Calculated properties

In4Sb2S9 (No. 165) by derived from AMSET without the carriers' screening of phonons (r2SCAN's bands fitted to HSE06's, with spin-orbit coupling), and from the phonons' Boltzmann equation (r2SCAN) → peak figure of merit with electrons at 300 K for the calculated lattice 0.237